{"compound": "Mg3Zn3S2Te4", "space_group": "Cm", "system": "neutral Te-on-Zn antisite (site 2 of 3), 36-atom cell, from the pure elements", "method": "DFT (PBEsol)", "E_f [eV]": 2.55}
{"compound": "monoclinic Ge1 Ni1 P3", "space_group": "Cc", "system": "neutral Ni vacancy, pure-element reservoirs, 30-atom supercell", "method": "DFT (PBEsol)", "E_f [eV]": 2.06}
{"compound": "monoclinic As1 H2 Mn1 O5", "space_group": "C2/c", "system": "neutral H vacancy, pure-element reservoirs, 36-atom supercell", "method": "vdW-DF2", "remark": "not the ground state; doubtful: it includes the strain energy of another functional's geometry", "E_f [eV]": 1.02}
{"compound": "ordered ZrSe1.5Te0.5", "system": "neutral Se-on-Te antisite in a sheet, pure-element reservoirs, 36-atom supercell", "method": "DFT (PBEsol)", "E_f [eV]": -0.69}
{"compound": "tetragonal Ag6 Ga1 Zn1", "space_group": "P4/mmm", "system": "neutral Zn vacancy, pure-element reservoirs, 32-atom supercell", "method": "r2SCAN meta-GGA", "E_f [eV]": 0.72}
{"compound": "cubic C1 In2 Ni6", "space_group": "Fm-3m", "system": "neutral C interstitial, pure-element reservoirs, 36-atom supercell", "method": "HSE06 hybrid DFT", "remark": "doubtful: it includes the strain energy of another functional's geometry", "E_f [eV]": 0.71}
{"compound": "monoclinic ordered Sn0.4Ge0.6Se0.2Te0.8", "space_group": "Cm", "system": "neutral Te vacancy (site 3 of 4), pure-element reservoirs, 30-atom supercell", "method": "rVV10", "E_f [eV]": 2.00}
{"compound": "La3Sb2S", "space_group": "P-3m1", "system": "neutral S vacancy, 24-atom cell, from the pure elements", "method": "SCAN", "remark": "doubtful: it includes the strain energy of another functional's geometry", "E_f [eV]": 5.28}